crystal & space group & case & theory & remark & result \\
\hline
TaCo4Al5 & P4/mmm & (101) surface, 11.1 Å film & HSE06 & - & density of states N(E) averaged over approximately E$_{F}$ ± 0.2 eV 0.271 states/eV per atom \\
Ga3NAsSb & Imm2 & (100) surface, 3.7 Å film & r2SCAN+SOC & - & density of states N(E) averaged over approximately E$_{F}$ ± 0.2 eV 0.160 states/eV per atom \\
IrCo$_{4}$ & I4/mmm & (101) face, film thickness 7.6 Å & LDA & - & density of states N(E) averaged over approximately E$_{F}$ ± 0.2 eV 1.461 states/eV per atom; spin polarisation near the Fermi level -37.69 %; maximum site-projected spin moment 1.823 μB \\
SrLaTeSe & R3m & (11-20) surface, 4.4 Å film & HSE06 & - & density of states N(E) averaged over approximately E$_{F}$ ± 0.2 eV 0.678 states/eV per atom \\
Ti$_{6}$Al$_{2}$C & - & (111) thin film, roughly 14 angstroms thick, using the ordered phase's crystallographic axes, outermost aluminum atoms replaced by gallium & PBEsol & - & density of states N(E) averaged over approximately E$_{F}$ ± 0.2 eV 1.296 states/eV per atom; spin polarisation near the Fermi level 17.62 %; maximum site-projected spin moment 0.322 μB \\
Th$_{2}$Al$_{2}$C$_{3}$ & Pnnm & (010) face, film thickness 11.5 Å & r2SCAN+SOC & - & density of states N(E) averaged over approximately E$_{F}$ ± 0.2 eV 0.181 states/eV per atom \\
Mn$_{2}$Zr$_{2}$CGe$_{2}$ & I4/mmm & (100) face, film thickness 3.8 Å & r²SCAN & - & density of states N(E) averaged over approximately E$_{F}$ ± 0.2 eV 0.635 states/eV per atom; spin polarisation near the Fermi level -3.29 %; maximum site-projected spin moment 4.143 μB \\
VPd$_{3}$ & - & (111) thin film, around 11 Å in thickness & optB88-vdW & - & density of states N(E) averaged over approximately E$_{F}$ ± 0.2 eV 1.093 states/eV per atom; spin polarisation near the Fermi level 61.39 %; maximum site-projected spin moment 1.795 μB \\
CaSn$_{2}$Bi$_{2}$ & R-3m & (10-11) face, film thickness 11.6 Å & r2SCAN+D3(BJ) & - & density of states N(E) averaged over approximately E$_{F}$ ± 0.2 eV 0.423 states/eV per atom \\
Nb$_{4}$V$_{2}$Mo$_{3}$ & P-3m1 & (11-20) face, film thickness 6.7 Å & vdW-DF-cx & doubtful & density of states N(E) averaged over approximately E$_{F}$ ± 0.2 eV 1.321 states/eV per atom \\
NpPd$_{2}$Si$_{2}$ & I4/mmm & (100) face, film thickness 6.0 Å & PBEsol+SOC & not the ground state & density of states N(E) averaged over approximately E$_{F}$ ± 0.2 eV 1.479 states/eV per atom; maximum site-projected spin moment 3.625 μB; magnitude of the largest atomic orbital magnetic moment 3.904 μB \\
Sc$_{6}$Ag$_{5}$Sn & Immm & (001) face, film thickness 21.7 Å & r2SCAN+D3(BJ) & - & density of states N(E) averaged over approximately E$_{F}$ ± 0.2 eV 0.820 states/eV per atom \\
MgAu$_{6}$Zn$_{5}$ & Immm & (001) face, film thickness 13.1 Å & HSE06 & - & density of states N(E) averaged over approximately E$_{F}$ ± 0.2 eV 0.233 states/eV per atom \\
Ta3In2Se6 & R32 & (10-11) surface, 15.1 Å film & r²SCAN & - & density of states N(E) averaged over approximately E$_{F}$ ± 0.2 eV 0.289 states/eV per atom \\
ScHfCu & - & (100) thin film, thickness of about 8 Å, with substitution of the outermost Cu by Ni & MGGAC & - & density of states N(E) averaged over approximately E$_{F}$ ± 0.2 eV 0.768 states/eV per atom; spin polarisation near the Fermi level 12.18 %; maximum site-projected spin moment 0.355 μB \\
VMoNbS$_{6}$ & Cm & 2D sheet, layer count 2 & LDA & - & density of states N(E) averaged over approximately E$_{F}$ ± 0.2 eV 0.428 states/eV per atom \\
FeIr$_{2}$ & P-3m1 & (11-20) face, film thickness 4.0 Å & PBEsol & - & density of states N(E) averaged over approximately E$_{F}$ ± 0.2 eV 1.374 states/eV per atom; spin polarisation near the Fermi level -7.60 %; maximum site-projected spin moment 2.540 μB \\
TiRu$_{4}$Ge$_{3}$ & I4/mmm & (100) face, film thickness 8.5 Å & r²SCAN & doubtful & density of states N(E) averaged over approximately E$_{F}$ ± 0.2 eV 0.551 states/eV per atom \\
RuCo$_{5}$Al$_{6}$ & Cmmm & (010) face, film thickness 18.1 Å & PBEsol & - & density of states N(E) averaged over approximately E$_{F}$ ± 0.2 eV 0.534 states/eV per atom \\
Hf$_{3}$Se & Cmcm & - & N12 & - & density of states N(E) averaged over approximately E$_{F}$ ± 0.2 eV 0.642 states/eV per atom \\
Nb$_{2}$W$_{6}$Mo$_{3}$ & C2/m & (100) face, film thickness 14.2 Å & PBEsol & - & density of states N(E) averaged over approximately E$_{F}$ ± 0.2 eV 0.654 states/eV per atom \\
Ti$_{6}$N$_{5}$ & C2/m & (110) face, film thickness 4.3 Å & r2SCAN+D3(BJ)-ATM & - & density of states N(E) averaged over approximately E$_{F}$ ± 0.2 eV 0.741 states/eV per atom \\
Zr$_{2}$Ni$_{3}$CuGa$_{2}$ & P3m1 & (11-20) face, film thickness 8.2 Å & r²SCAN & - & density of states N(E) averaged over approximately E$_{F}$ ± 0.2 eV 0.651 states/eV per atom \\
Au5Cu3 & P4/mmm & (110) surface, 8.0 Å film & AM05 & doubtful & density of states N(E) averaged over approximately E$_{F}$ ± 0.2 eV 0.322 states/eV per atom \\